r2SCAN+D3(BJ) predicts that Bi2OTe2 (#12) has a mean distance from the Te site to its first shell of neighbours of 3.010 Å.

GFN1-xTB (tight binding) predicts that SnGe5Si2 (Cmm2) (+1.5% biaxial strain in the (001) plane) (remark: without LO-TO splitting) has a top optical phonon of 327 cm-1.

PET-MAD-S 1.6 (machine-learned potential) predicts that PdCu2Sn2 (#187) (remark: without LO-TO splitting) has a top optical phonon of 228 cm-1.

HSE06 predicts that GaAl2As3 (#119) (-2% strain applied along the [001] axis) has a calculated smallest direct gap of 1.977 eV.